DFT results

With PBEsol+DMFT, we obtain for ordered Sr<sub>2</sub>CuO<sub>2</sub>Br<sub>0.5</sub>Cl<sub>0.5</sub>I in Amm2 a largest lasting moment of a d shell in the paramagnet of 0.825 μB and a largest instantaneous moment of a d shell of 0.928 μB.
Calculations on a neutral F interstitial in Cd4SSe3 in Pmm2 (32-atom cell) with r2SCAN yield a largest shift of a host atom of 0.257 Å.
With WC, we obtain for the (100) surface of RbNaO in P4/nmm (4.0 Å film) a calculated band gap of 0.86 eV.
Calculations on the (100) surface of HfMn2P2 in I4/mmm (5.7 Å film) with r2SCAN yield a mean distance to the nearest neighbour of 2.351 Å, a distance between the film's outermost nuclei of 4.372 Å and a shortest distance between two atoms of 2.190 Å.